Calculated properties

Task: estimate the GGA-PBEsol result for ordered Sn0.2Ge0.7Si0.1 in Cm.
Answer: average DOS within approximately ±0.2 eV of the Fermi level 0.033 states/eV per atom

Task: estimate the HLE17 result for Dy4SiSe3 in I4/mmm.
Answer: average DOS within approximately ±0.2 eV of the Fermi level 1.923 states/eV per atom, spin polarisation in the vicinity of the Fermi level -91.51 % and largest local spin magnetic moment μ_spin 4.174 μB

Task: estimate the BLYP result for the strontium cobalt bismuth oxide Sr2CoBiO6 in I4/m.
Answer: average DOS within approximately ±0.2 eV of the Fermi level 0.601 states/eV per atom, spin polarisation in the vicinity of the Fermi level -69.75 % and largest local spin magnetic moment μ_spin 1.017 μB

Q: What does WC+SOC give for Sc3AsSeS in Imm2?
A: The average DOS within approximately ±0.2 eV of the Fermi level is 0.470 states/eV per atom.

Q: What does LDA (VWN) give for Nb in Cccm?
A: The average DOS within approximately ±0.2 eV of the Fermi level is 1.102 states/eV per atom.

Task: estimate the r²SCAN result for SnHgSeTe in I-4m2.
Answer: average DOS within approximately ±0.2 eV of the Fermi level 0.271 states/eV per atom

Task: estimate the HSE06 result for the Ta-Zr-W compound TaZr4W5 in P4/mmm.
Answer: average DOS within approximately ±0.2 eV of the Fermi level 1.141 states/eV per atom, VRH shear modulus G 42.83 GPa, Young's modulus (Voigt–Reuss–Hill average) 119.1 GPa, single-crystal elastic constant C11 230.8 GPa, single-crystal elastic constant C12 171.8 GPa and single-crystal elastic constant C13 151.9 GPa

Task: estimate the r²SCAN result for the Ni-Au compound NiAu8 in I4/mmm (+2% uniaxial strain along [100]).
Answer: average DOS within approximately ±0.2 eV of the Fermi level 0.373 states/eV per atom, strain energy Es 1.126 meV atom⁻¹ and tension-positive uniaxial stress 0.907 GPa

Task: estimate the HISS result for ordered MoTa0.5Nb0.5As3 in Cm.
Answer: average DOS within approximately ±0.2 eV of the Fermi level 0.295 states/eV per atom

Task: estimate the HSE06 result for MnRu2Co3 in C2/m.
Answer: average DOS within approximately ±0.2 eV of the Fermi level 0.442 states/eV per atom, spin polarisation in the vicinity of the Fermi level -2.47 % and largest local spin magnetic moment μ_spin 3.610 μB

Q: What does SCAN give for NiVGe in I4/mmm (on the lattice of TiVGe)?
A: The average DOS within approximately ±0.2 eV of the Fermi level is 0.987 states/eV per atom.

Task: estimate the r²SCAN result for the Nb-Ni-Al compound Nb2NiAl3 in R-3m.
Answer: average DOS within approximately ±0.2 eV of the Fermi level 0.540 states/eV per atom, VRH shear modulus G 119.5 GPa, Young's modulus (Voigt–Reuss–Hill average) 290.3 GPa, single-crystal elastic constant C11 325.5 GPa, single-crystal elastic constant C12 72.58 GPa and single-crystal elastic constant C13 99.94 GPa